Calculated properties

With r2SCAN+rVV10, we obtain for C<sub>18</sub>H<sub>14</sub>AuCl<sub>2</sub>PSe (space group P-1) an energy above hull of 175 meV/atom, a cohesive energy of 5.00 eV/atom, a density of 2.32 g/cm³ and a formation energy with spin-orbit coupling of -0.028 eV/atom.
Calculations on Mg<sub>2</sub>In<sub>3</sub>CrS<sub>8</sub> (space group R-3m) with r²SCAN yield a mean Bader charge (Mg) of 1.68 e, a mean Bader charge (In) of 1.47 e, a mean Bader charge (Cr) of 1.46 e and a mean Bader charge (S) of -1.16 e.
Calculations on ScTi<sub>3</sub>Ir<sub>4</sub> (space group P4/mmm) with r²SCAN yield a resistivity times mean free path along worst axis of 16.3 ×10⁻¹⁶ Ω m².
Calculations on Ce<sub>4</sub>N<sub>2</sub>Se<sub>3</sub> (space group C2/c) with r²SCAN yield a mean Bader charge (Ce) of 1.81 e, a mean Bader charge (N) of -1.66 e and a mean Bader charge (Se) of -1.31 e.
Calculations on La<sub>2</sub>GeO<sub>4</sub>Se (space group Pbcm) with r²SCAN yield a nearest neighbours (Ge–O) of 1.76 Å, a nearest neighbours (La–O) of 2.52 Å and a nearest neighbours (La–Se) of 3.09 Å.
Calculations on K<sub>2</sub>Au<sub>2</sub>ThTe<sub>4</sub> (space group C2/m) with r2SCAN+rVV10 yield an electron density of states mass of 0.49 m_e, an effective density of conduction states at 300 K of 8.5e+18 per cm³, a distance to the next conduction band of 0.56 eV, a hole mass of 0.44 m_e, a hole density of states mass of 1.1 m_e and an effective density of valence states at 300 K of 2.9e+19 per cm³.
Calculations on PdPt<sub>3</sub>Zn<sub>7</sub> (space group Cmcm) with r²SCAN yield a field gradient Vzz (Pd) of -4.35 ×10²¹ V/m², a field gradient's asymmetry (Pd) of 0.73, a quadrupole coupling size (Pd) of 69.4 MHz and a highest NQR line (Pd) of 19.2 MHz.
With r²SCAN, we obtain for Ho4IrIn (space group F-43m) a reflectance (450 nm) of 54 %, a reflectance (550 nm) of 47 %, a reflectance (633 nm) of 45 % and a reflectance (650 nm) of 47 %.